Computed values

According to DFT-r2SCAN, an interstitial nitrogen atom in α-alumina [#167] (charge state -1) (remark: such values missed their lab check, which had only other elements) has an initial-state chemical shift of the aluminum 2p binding energy for one atom 1.8 Å from the centre of the defect, referenced to the perfect lattice of -0.74 eV, an initial-state Al 2p ΔBE referenced to the defect-free host (1 atom, distance to defect center 1.9 Å, algebraic minimum over 2 nonequivalent sites at that distance) of -0.81 eV, an initial-state Al 2p core-level binding energy shift relative to the pristine crystal for an atom 1.9 Å from the defect center (higher value of 2 inequivalent site types at that distance) of -0.53 eV, an initial-state chemical shift of the aluminum 2p binding energy for one atom 2.5 Å from the centre of the defect, referenced to the perfect lattice of -0.48 eV, an initial-state chemical shift of the aluminum 2p binding energy for one atom 2.9 Å from the centre of the defect, referenced to the perfect lattice of -0.33 eV and an initial-state chemical shift of the aluminum 2p binding energy for one atom 5.3 Å from the centre of the defect, referenced to the perfect lattice of -0.62 eV.